DFT-LDA predicts that orthorhombic CuZn2Al (Pmmn) has an electronic DOS in a window of about ±0.2 eV centered on the Fermi energy of 0.202 states/eV per atom.

r2SCAN meta-GGA gives tetragonal U2Ir2Sn(1 0 0) (P4/mbm) (3.8-Å-thick slab) an electronic DOS in a window of about ±0.2 eV centered on the Fermi energy of 1.054 states/eV per atom, a spin polarization near E_F of 35.14 % and a maximum local spin moment of 2.276 Bohr magnetons.

r2SCAN meta-GGA gives hexagonal UPt2Sn (P63/mmc) an electronic DOS in a window of about ±0.2 eV centered on the Fermi energy of 1.106 states/eV per atom, a spin polarization near E_F of 36.64 % and a maximum local spin moment of 1.735 Bohr magnetons.

rev-vdW-DF2 predicts that orthorhombic LaRu2GeN(1 0 0) (Cmcm) (3.9-Å-thick slab) has an electronic DOS in a window of about ±0.2 eV centered on the Fermi energy of 0.663 states/eV per atom.

r2SCAN meta-GGA gives hexagonal La2RuIr3(10-10) (P63/mmc) (14.1-Å-thick slab) an electronic DOS in a window of about ±0.2 eV centered on the Fermi energy of 0.821 states/eV per atom.

HSE06 hybrid DFT predicts that Co4AgAl5 (P4/mmm) has an electronic DOS in a window of about ±0.2 eV centered on the Fermi energy of 0.293 states/eV per atom.

WC gives hexagonal MgFe2(10-10) (P63/mmc) (8.3-Å-thick slab) an electronic DOS in a window of about ±0.2 eV centered on the Fermi energy of 0.930 states/eV per atom, a spin polarization near E_F of -46.12 % and a maximum local spin moment of 2.910 Bohr magnetons.

DFT-LDA gives tetragonal CaPt2Ga2 (P4/nmm) an electronic DOS in a window of about ±0.2 eV centered on the Fermi energy of 0.447 states/eV per atom.